Computed values

- monolayer of MoS2, one impact of a neutral 25 eV F atom, incident along the normal, on a line that passes 1.44 Å from S at the top and 1.89 Å from S at the top, slab at 0 K, depths below the host's highest atom, negative above it: r2SCAN molecular dynamics (remark: one trajectory, not a mean) depth of the incident particle at 25.6 fs 0.85 angstrom, depth of the incident particle at 34.8 fs 2.01 angstrom, depth of the incident particle at 45.3 fs 3.21 angstrom, depth of the incident particle at 60.6 fs 5.08 angstrom, depth of the incident particle at 70.8 fs 6.32 angstrom
- clean (10-10) surface of GaN, F atom (bonded to Mo; F-Mo 1.85 Å) of intact adsorbed MoF6, adsorbate coverage of 1.01 per nm²: PBEsol ΔSCF on r2SCAN+rVV10 geometries (remark: its lab check passed, but had no case like this; less sure, as electrons probably drifted into a level that the hole pulls down) F 1s core ionization energy (relative to the vacuum level of the surface with no adsorbate, calibrated using one experimental peak) 689.15 eV
- a-SnO2, reaction Sn-O + H2O → Sn-OH + H-O of one molecule with one Sn-O bond, for cleavage of one 1.93 Å bond selected for a low transition-state energy, where the attacked Sn has 5 O neighbors and the departing O has 2 Sn neighbors, with an Sn–O–Sn angle of 128°: r2SCAN+rVV10 (remark: barely checked against measurements; a learned potential made the glass; probably about 0.2 eV too low, to judge by coupled cluster on molecules; the search is unsure in glasses with a metal; next to no barrier is left with zero-point energy; the attacked bond doesn't fully break) Ea (from the molecule's lowest state next to the bond) 0.01 eV
- sp²-bonded a-BN with one extra Sb atom, q = -1, EF = Eg/2 above the VBM, average of the lowest-energy sites of all cells: r²SCAN (remark: not checked against measurements; the glass is a bond-switching model; the guest binds to a flaw of the glass in some cells; an electronic state is unsure; the glass settled further in some cells) insertion energy relative to bulk Sb 1.36 eV, E_sol (ref. free Sb atom) -1.18 eV